Simulation summary

Task: estimate the MACE-MPA-0 (machine-learned potential) result for Na2ZnSnTe4 [I-4].
Answer: elastic constant C44 9.69 GPa, Poisson's ratio (Hill average) 0.356, longitudinal speed of sound in a polycrystal 2.345 km/s, transverse speed of sound in a polycrystal 1.110 km/s and elastic Debye temperature 111.8 K

Q: What does HSE06 hybrid DFT give for ZrRuFeGe [F-43m]?
A: The energy of formation is -0.4 eV/atom.

Q: What does r2SCAN meta-GGA give for enargite-type Cu3PS4 ((001) biaxial strain, ε = -0.8%)?
A: The lowest optical phonon at the zone centre (negative if imaginary) is 67.90 cm⁻¹, the mean electronic relative permittivity is 8.668 and the long-wavelength refractive index (mean over directions) is 2.944.

Q: What does DFT (PBEsol) give for In2Al4P3Sb3 [P3m1] (-3% biaxial strain parallel to (11-20), zero out-of-plane strain)?
A: The energy relative to the unstrained cell is 21.44 meV/atom and the mean in-plane stress, positive in tension is -4.604 GPa.

Task: estimate the PET-MAD-S 1.6 (machine-learned potential) result for BeZn3SeTe3 [Amm2].
Answer: energy of formation -0.6 eV/atom

Q: What does DFT (PBEsol) give for Al2AsSb [Pmm2] (remark: without LO-TO splitting)?
A: The top optical phonon is 358 cm-1.

Q: What does r2SCAN meta-GGA give for Ta4PdPt5 [Amm2]?
A: The density of states within about 0.4 eV of the Fermi level is 0.571 states/eV per atom, the highest zone-centre vibration of the computed cell is 201.5 cm⁻¹ and the energy of mixing from Ta2Pd3 and Ta2Pt3 in the I4/mmm structure is -18.41 meV/atom.

Q: What does DFT (PBEsol) give for K3Sc3Se2STe3 [Cm] (remark: without LO-TO splitting)?
A: The top optical phonon is 271 cm-1.